Computed values

At the r2SCAN+rVV10 level, TlHIBr (space group R3m) shows a ΔE_f of -0.40 eV/atom.
According to r²SCAN, ordered Mg2.5Zn0.5Rh2 (space group P4/mmm) has a DOS at E_F of 0.39 per eV per atom.
At the r²SCAN level, La2IrGa7 (space group P-4m2) shows a lanthanum 5d occupation number per atom of 2.1, an occupied La 5d band centre relative to E_F of -2.61 eV, a lanthanum 4f occupation number per atom of 0.2, an occupied La 4f band centre relative to E_F of -1.66 eV, an iridium 5d occupation number per atom of 8.1 and an occupied Ir 5d band centre relative to E_F of -2.39 eV.
According to r2SCAN+rVV10 shifted to the HSE06 gap, KFeAs (space group P4/nmm) has an ordinary index n_o at 589 nm (E ⊥ c) of 4.84 and a n_c(589 nm) of 2.91.
According to r²SCAN, MgIn6Sn5 (space group Cmmm) has a calculated band gap in the presence of spin-orbit coupling of 0.00 eV.
According to r²SCAN, Ti3Nb2Rh (space group Cmmm) has an avg. Bader charge (Ti) of 1.02 e, an avg. Bader charge (Nb) of -0.61 e and an avg. Bader charge (Rh) of -1.84 e.
According to r2SCAN+U, RbCaUBr6 (space group P-31c) has an avg. Bader charge (Rb) of 0.88 e, an avg. Bader charge (Ca) of 1.57 e, an avg. Bader charge (U) of 2.03 e and an avg. Bader charge (Br) of -0.75 e.
According to r²SCAN, Zr6NiAs2 (space group P-62m) has an elastic modulus c11 of 222 GPa, an elastic modulus c12 of 85.5 GPa, an elastic modulus c13 of 89.6 GPa, an elastic modulus c33 of 197 GPa and an elastic modulus c44 of 83.4 GPa.
According to r²SCAN, HoMg2Cu9 (space group P63/mmc) has a resistivity × MFP, worst axis of 20.7 ×10⁻¹⁶ Ω m².
At the r²SCAN level, Y2PdAg6 (space group C2/m) shows an unscreened intraband plasma energy of 4.48 eV, a lowest principal unscreened plasma frequency of 4.11 eV, a lowest bulk plasmon energy of 9.57 eV, a negative of the ratio of the real to the imaginary part of the permittivity at 633 nm of 0.45, a solar absorptivity of the opaque material of 40 % and a visible transmittance T_vis at a film thickness of 10 nm of 35 %.
At the r²SCAN level, Rh4Cu2B3 (space group Amm2) shows an average Bader volume per Rh atom of 14.0 Å³, an average Bader volume per Cu atom of 11.2 Å³ and an average Bader volume per B atom of 6.7 Å³.
At the r²SCAN level, YPd4CuIn2 (space group R-3m) shows a CIE L* of 76, a colour parameter a* of 5, a color parameter b* of 10 and a C* value in CIELAB color space of 12.
According to r²SCAN, ScWB4 (space group Immm) has a modulus of elasticity in shear of 231 GPa, an E-modulus of 540 GPa, a lateral contraction ratio ν of 0.17, a ρ of 8.31 g/cm3, a bulk modulus (K) of 268 GPa and a universal anisotropic index of 0.22.
At the r2SCAN+rVV10 level, caoxite (CaC2O4·3H2O) shows a distance to the convex hull of 28 meV atom⁻¹, an E_coh of 4.71 eV/atom and a ρ of 1.96 g/cm3.
According to r2SCAN+rVV10, C26H24N6O8 (space group P-1) has a hole effective mass m_h* at 10° from the b* axis of 31 m₀.
At the r²SCAN level, CaNi3Cu2 (space group P6/mmm) shows a calculated band gap of 0.00 eV.
According to r²SCAN, Hf2Zn2Ga (space group Cmmm) has an avg. Bader charge (Hf) of 1.15 e, an avg. Bader charge (Zn) of -0.73 e and an avg. Bader charge (Ga) of -0.83 e.
According to HSE06, C6H10MnN8O (space group P-1) has a calculated band gap of 2.39 eV.
At the r²SCAN level, Mn6Fe6GeSi3 (space group R-3m) shows a ΔE_f of -0.15 eV/atom.
At the r²SCAN level, Ni2PdSi4 (space group R-3m) shows a Ni-3d N(E_F) per eV per Ni atom of 0.19, a Pd-4d N(E_F) per eV per Pd atom of 0.18 and a Si-3p N(E_F) per eV per Si atom of 0.22.
According to r²SCAN, Au3Zn2Al2 (space group C2/m) has an elastic modulus c11 of 176 GPa, an elastic modulus c12 of 102 GPa, an elastic modulus c13 of 92.1 GPa, an elastic modulus c22 of 143 GPa, an elastic modulus c23 of 84.9 GPa and an elastic modulus c33 of 168 GPa.
According to r2SCAN+rVV10 shifted to the HSE06 gap, C14H10BrNO2 (space group Cc) has a refractive index at 589 nm nearly normal to the ab plane of 1.67, a refractive index n along [010] at λ = 589 nm of 1.86 and an index of refraction at 589 nm along a principal axis tilted 3° from a of 1.97.
At the r2SCAN+U level, Cu3Mo4O12 (space group R-3) shows an average Bader volume per Cu atom of 9.5 Å³, an average Bader volume per Mo atom of 9.9 Å³ and an average Bader volume per O atom of 11.7 Å³.
According to r2SCAN+rVV10, Cs3Ag2Br6 (space group I4/mmm) has a calculated band gap of 0.00 eV.